Computed values

compound  space group  theory  remark  highest Γ-point phonon frequency [1/cm]
Ga5As4Sb  R3m  DFT-PBEsol  without LO-TO splitting  263
FeCo4  Immm, orthorhombic  MEAM (force field)  without LO-TO splitting  277
Cu2WS2Se2  Fmm2, orthorhombic  PET-MAD-S 1.6+D3(BJ) (machine-learned potential)  without LO-TO splitting  436
TiCu  P-6m2  PET-MAD-S 1.6 (machine-learned potential)  without LO-TO splitting  267
Fe3CoPdNi  Amm2, orthorhombic  PET-OMat-S (machine-learned potential)  without LO-TO splitting  277
SnGe2SSe2  P3m1, trigonal  DFT-PBEsol  without LO-TO splitting  223
Sb2STe2  R3m, rhombohedral  SevenNet-l3i5+D3(BJ) (machine-learned potential)  without LO-TO splitting  225
HfMoN2  P-6m2  PET-OMat-S (machine-learned potential)  without LO-TO splitting  561